{"formula": "CsCuHfTe3", "sg": "Cmcm", "case": "(010) surface", "xc": "DFT (r2SCAN)", "surface formation energy [J m⁻²]": 0.23}
{"formula": "ordered Hg0.5Cd0.25Zn0.25S (10-1)", "sg": "No. 3", "xc": "DFT (r2SCAN)", "surface formation energy [J m⁻²]": 0.42}
{"formula": "MgPtMoO6 (0001)", "sg": "No. 149", "xc": "DFT (r2SCAN)", "remark": "may be polar", "surface formation energy [J m⁻²]": 1.37}
{"formula": "Ca2IrSi3 (20-21)", "sg": "No. 191", "xc": "DFT (r2SCAN)", "surface formation energy [J m⁻²]": 1.07}
{"formula": "TiAl2Ge", "sg": "I4/mmm", "case": "(114) surface", "xc": "DFT-LDA", "surface formation energy [J m⁻²]": 1.51}
{"formula": "Ag2MgSiSe4 (132)", "sg": "No. 82", "xc": "r2SCAN+rVV10", "remark": "perhaps lowered by a distortion", "surface formation energy [J m⁻²]": 0.59}
{"formula": "TaMo4Ga (110)", "sg": "No. 65", "xc": "DFT (r2SCAN)", "surface formation energy [J m⁻²]": 2.68}
{"formula": "Cd5OS4", "sg": "I-4m2", "case": "(100) surface", "xc": "DFT (r2SCAN)", "surface formation energy [J m⁻²]": 0.48}